r²SCAN predicts that CoPtO$_{2}$ delafossite (shear strain of +1.5% between the [1-100] and [11-20] directions) has an electron-phonon coupling constant λ of 0.066 and an electrons' mean free path at 300 K of 65.46 nm.
r²SCAN gives AlGaNiRu (#47) an electron-phonon coupling constant λ of 0.111 and an electrons' mean free path at 300 K of 32.92 nm.
PBEsol predicts that In$_{2}$LiIr (#225) has an electron-phonon coupling constant λ of 0.384 and an electrons' mean free path at 300 K of 11.68 nm.
r²SCAN gives NiIrW$_{2}$ (#47) (cell parameters taken from W$_{2}$IrPt) an electron-phonon coupling constant λ of 0.568 and an electrons' mean free path at 300 K of 5.366 nm.
r²SCAN gives Mo$_{3}$Ti (#225) an electron-phonon coupling constant λ of 0.444 and an electrons' mean free path at 300 K of 8.433 nm.
r²SCAN gives ordered Zr$_{0.25}$Hf$_{0.75}$C (#65) (cell parameters taken from ZrTa$_{3}$C$_{4}$) an electron-phonon coupling constant λ of 0.155 and an electrons' mean free path at 300 K of 32.36 nm.
r²SCAN gives ordered Ti$_{0.5}$Hf$_{0.5}$Si (#26) an electron-phonon coupling constant λ of 0.137 and an electrons' mean free path at 300 K of 15.55 nm.
r²SCAN gives HfZr$_{2}$N$_{3}$ (#71) an electron-phonon coupling constant λ of 0.846 and an electrons' mean free path at 300 K of 4.625 nm.
r²SCAN gives Ag$_{5}$Ca (#216) an electron-phonon coupling constant λ of 0.385 and an electrons' mean free path at 300 K of 11.04 nm.
PBEsol predicts that Al$_{2}$LiTi$_{3}$ (#65) (cell parameters taken from Ti$_{3}$ZnAl$_{2}$) has an electron-phonon coupling constant λ of 0.388 and an electrons' mean free path at 300 K of 3.704 nm.
PBEsol gives TaGe2 (Fddd) an electron-phonon coupling constant λ of 0.609 and an electrons' mean free path at 300 K of 5.184 nm.
r²SCAN predicts that MoRuNb$_{2}$ (#12) has an electron-phonon coupling constant λ of 0.456 and an electrons' mean free path at 300 K of 7.926 nm.
PBEsol gives WTa$_{3}$ (#63) an electron-phonon coupling constant λ of 0.575 and an electrons' mean free path at 300 K of 5.906 nm.
r²SCAN gives ordered Ba$_{0.5}$Ca$_{0.5}$Zn$_{0.5}$Cd$_{0.5}$ (#216) (cell parameters taken from BaCaZnIn) (remark: doubtful) an electron-phonon coupling constant λ of 0.704.
PBEsol predicts that CuMoV$_{2}$ (#225) (remark: doubtful) has an electron-phonon coupling constant λ of 0.794 and an electrons' mean free path at 300 K of 1.466 nm.
r²SCAN predicts that PtRu3 (Pm-3m) has an electron-phonon coupling constant λ of 0.628 and an electrons' mean free path at 300 K of 5.031 nm.
r²SCAN gives W2TiMoSi4 (tungsten titanium molybdenum silicide) (#6) an electron-phonon coupling constant λ of 0.568 and an electrons' mean free path at 300 K of 3.581 nm.
PBEsol gives Cu$_{3}$Si (#47) an electron-phonon coupling constant λ of 0.374 and an electrons' mean free path at 300 K of 12.32 nm.
r²SCAN predicts that Nb2PtAu (Cmmm) has an electron-phonon coupling constant λ of 0.396 and an electrons' mean free path at 300 K of 8.284 nm.
r²SCAN gives FeB-type HfSi (Pnma) an electron-phonon coupling constant λ of 0.146 and an electrons' mean free path at 300 K of 18.10 nm.
PBEsol predicts that orthorhombic NiPtB2 (Pmn21, orthorhombic) (lattice parameters set to CoNiB2 values) has an electron-phonon coupling constant λ of 0.494 and an electrons' mean free path at 300 K of 5.161 nm.
PBEsol gives V3Ru (Pm-3n) an electron-phonon coupling constant λ of 0.487 and an electrons' mean free path at 300 K of 3.466 nm.
r²SCAN predicts that RuMo$_{2}$TiN$_{2}$ (#44) has an electron-phonon coupling constant λ of 0.618 and an electrons' mean free path at 300 K of 2.561 nm.
PBEsol predicts that TaW (#227) (cell parameters taken from WMo) has an electron-phonon coupling constant λ of 0.335 and an electrons' mean free path at 300 K of 14.02 nm.
r²SCAN gives NbTa2Mo (F-43m) an electron-phonon coupling constant λ of 0.715 and an electrons' mean free path at 300 K of 5.011 nm.
PBEsol predicts that AgIrSc$_{2}$ (#225) has an electron-phonon coupling constant λ of 0.249 and an electrons' mean free path at 300 K of 10.37 nm.
r²SCAN gives NbMoGe4 (C2/m) an electron-phonon coupling constant λ of 0.271 and an electrons' mean free path at 300 K of 9.300 nm.
r²SCAN predicts that Zr$_{3}$MgN (#47) has an electron-phonon coupling constant λ of 0.344 and an electrons' mean free path at 300 K of 5.522 nm.
PBEsol predicts that Ti$_{2}$ZrNbN$_{4}$ (#25) (cell parameters taken from HfZrTi$_{2}$N$_{4}$) has an electron-phonon coupling constant λ of 0.443 and an electrons' mean free path at 300 K of 5.060 nm.
r²SCAN predicts that ordered Ta$_{1.5}$Nb$_{0.5}$W (#35) has an electron-phonon coupling constant λ of 0.712 and an electrons' mean free path at 300 K of 4.956 nm.
PBEsol gives RhRu$_{3}$ (#25) an electron-phonon coupling constant λ of 0.443 and an electrons' mean free path at 300 K of 7.033 nm.
r²SCAN predicts that NbHf (#11) (remark: doubtful) has an electron-phonon coupling constant λ of 2.281 and an electrons' mean free path at 300 K of 1.038 nm.